compound & space group & method & energy of mixing from KInP and KInAs in the C2/m structure [meV/atom] \\
\hline
triclinic In$_{4}$K$_{4}$AsP$_{3}$ & P1 & DFT (r2SCAN) & 1.188 \\
triclinic In$_{2}$K$_{2}$AsP & P$\bar{1}$ & DFT (r2SCAN) & 1.025 \\